* FeMoCl6 (space group R-3): r2SCAN+U+rVV10 computed energy gap 1.21 eV
* RbAgAl₂Se₄ (space group P2): r2SCAN+rVV10 magnetic moment per atom 0.00 μB per atom
* Ag₄BeF₄ (space group I4̄2m): HSE06 hybrid DFT V/N 15.9 A^3/atom
* LiNiCoF₆ (space group P4₂nm): r2SCAN+U formation enthalpy -2.45 eV/atom
* BiGeTaO₆ (space group C2): r2SCAN+rVV10 calculated density 8.83 g/cm³, decomposition energy (negative if stable) 51 meV atom⁻¹, atomisation energy per atom 5.79 eV/atom
* TlNiCl₃ (space group P6₃/mmc): DFT (PBE) magnetic moment per atom 0.00 μB per atom
* Ti₃Se₃SCl₄ (space group P1): HSEsol computed minimum direct energy gap 0.90 eV, calculated density 3.53 g/cm³, decomposition energy (negative if stable) 48 meV atom⁻¹
* NbTe₂Br₂ (space group C2/m): HSE06 hybrid DFT computed minimum direct energy gap 0.88 eV, bandgap calculated with spin–orbit coupling (SOC) 0.75 eV
* LiBaBe₃F₉ (space group R3): r2SCAN meta-GGA calculated density 2.99 g/cm³, atomisation energy per atom 5.24 eV/atom
* LaC₆ (space group P6₃/mmc): r2SCAN meta-GGA V/N 11.1 A^3/atom
* CdMn₃O₄ (space group P4̄3m): r2SCAN+U V/N 14.0 A^3/atom
* potassium chromite (space group R3m): r2SCAN meta-GGA computed energy gap 2.96 eV
* Rb₂LiFeF₆ (space group P4/mmm): HSE06 hybrid DFT computed energy gap 3.58 eV
* half-Heusler LuNiBi (space group F4̄3m): r2SCAN meta-GGA elastic bulk modulus 93 GPa, shear modulus of elasticity 59 GPa, E 145 GPa
* iodine (space group P3₁21): DFT (PBE) calculated density 4.39 g/cm³, decomposition energy (negative if stable) 113 meV atom⁻¹, atomisation energy per atom 1.21 eV/atom, D(EF) 1.13 per eV per atom [observed: I (Cmce): cohesive energy = 1.107 eV per atom (atomization enthalpy at 298 K); I2 (rhombic, Cmce): density = 4.93 g/cm³]
* YbNi₂P₂ (space group I4/mmm): r2SCAN meta-GGA formation enthalpy -1.04 eV/atom